First-principles data

* Zr$_{3}$Mn$_{2}$Ag [P4/mmm]: DFT-r2SCAN real dielectric function ε$_{1}$(633 nm) -5.7, imaginary part of the dielectric function at 633 nm 20
* CaIn$_{5}$Al [P4/mmm]: DFT-r2SCAN ρλ along the worst axis 13.5 ×10⁻¹⁶ Ω m²
* Cl8 Rb1 Tl2 U1 [P2/m]: r²SCAN+rVV10 shifted to the HSE06 gap theoretical optical absorption onset relative to E$_{g}$ 0.04 eV, direct absorption onset at α = 10 μm⁻¹ 3.82 eV, 589 nm absorption coefficient due to k-conserving transitions 5.5 per μm, theoretical maximum power conversion efficiency of a 0.5 μm thick solar cell from direct absorption 22.0 %
* CrB-type NdPt: DFT-r2SCAN CIE 1976 lightness 73, a* value -2, b* -5, C* value in CIELAB color space 5
* Zr7O11N2 [P1]: DFT-r2SCAN K$_{0}$ 205 GPa
* RhTeI [C2/m]: r²SCAN+rVV10 in-plane conduction-band effective mass 0.35 m₀, electron density-of-states effective mass 1.1 m₀, effective conduction band density of states (300 K) 2.8e+19 cm⁻³, energy separation to the next conduction band 0.26 eV, m$_{h}$ 1.3 m₀, effective mass of holes within the layers 1.2 m₀
* Ac$_{3}$Al$_{2}$MoO$_{9}$ [P-3m1]: DFT-HSE06 max abs(m) in Mo atomic spheres 1.58 μ_B
* Sr$_{2}$Pd$_{4}$SnSi$_{3}$ [P-4m2]: DFT-r2SCAN CIE 1976 lightness 85, a* value -4, b* 13, C* value in CIELAB color space 13